C15H16N2O3S (P-1, no. 2) by r²SCAN+rVV10 shifted to the HSE06 gap => onset of direct absorption at 1 per μm 3.75 eV, calculated onset above band gap 0.02 eV, onset of direct absorption at 10 per μm 3.98 eV, direct absorption at 589 nm 0.00 per μm, efficiency of an ideal solar cell 0.5 μm thick by direct absorption 0.4 %
Mg4InSn (P4/mmm) by DFT (r2SCAN) => mean Bader basin volume (Mg) 8.9 Å³, mean Bader basin volume (In) 59.8 Å³, mean Bader basin volume (Sn) 60.1 Å³
LaCu2SnSb (P4/nmm) by DFT (r2SCAN) => states at Fermi level with spin-orbit coupling 0.10 per eV per atom
La2BiH2I (P-3m1) by hybrid DFT (HSE06) => calculated least direct gap 1.58 eV, calculated band gap with spin-orbit coupling 1.18 eV, calculated least direct gap with spin-orbit coupling 1.18 eV
Pt5As (C2/m) by DFT (r2SCAN) => interband ε2 (3 eV) 14, interband ε2 (5 eV) 8.0
AlPt4Mg2Si3 (P-4m2, no. 115) by DFT (r2SCAN) => states at Fermi level with spin-orbit coupling 0.43 per eV per atom, cohesive energy with spin-orbit coupling 4.89 eV/atom
Zn2CoTi (P21/m, no. 11) by DFT (r2SCAN) => plasma frequency 2.40 eV, rms Fermi velocity 2.32 ×10⁵ m/s, resistivity times mean free path 21.1 ×10⁻¹⁶ Ω m², lowest plasma frequency 1.51 eV, highest plasma frequency 3.42 eV, resistivity times mean free path along best axis 10.6 ×10⁻¹⁶ Ω m²
ordered ScPd2Ga0.5Al0.5 (P-3m1, no. 164) by DFT (r2SCAN) => reflectance (450 nm) 46 %, reflectance (550 nm) 35 %, reflectance (633 nm) 48 %, reflectance (650 nm) 51 %
PtNi3Zr2Si4 (P-4m2, no. 115) by DFT (r2SCAN) => states at the Fermi level 0.40 per eV per atom
ZnPtPd (Cm, no. 8) by DFT (r2SCAN) => plasma frequency 5.74 eV, rms Fermi velocity 6.77 ×10⁵ m/s, resistivity times mean free path 10.6 ×10⁻¹⁶ Ω m², lowest plasma frequency 4.64 eV, highest plasma frequency 6.97 eV, resistivity times mean free path along best axis 6.72 ×10⁻¹⁶ Ω m²
Ca2NiSn3 (Cm) by DFT (r2SCAN) => electrons per atom (filled shells, Ni 3d) 9.0, band centre from the Fermi level (filled shells, Ni 3d) -1.81 eV, electrons per atom (filled shells, Sn 5s) 1.6, band centre from the Fermi level (filled shells, Sn 5s) -7.57 eV, electrons per atom (filled shells, Sn 5p) 3.2, band centre from the Fermi level (filled shells, Sn 5p) -2.79 eV
C4H6N2O4 (P-1, no. 2) by r²SCAN+rVV10 => elastic constant (C11) 44.8 GPa, elastic constant (C12) 15.6 GPa, elastic constant (C13) 18.1 GPa, elastic constant (C22) 57.3 GPa, elastic constant (C23) 10.4 GPa, elastic constant (C33) 24.0 GPa